r²SCAN run on Y2MgPd (P4/mmm) finished: mean Bader basin volume (Y) = 19.1 Å³, mean Bader basin volume (Mg) = 27.3 Å³, mean Bader basin volume (Pd) = 32.2 Å³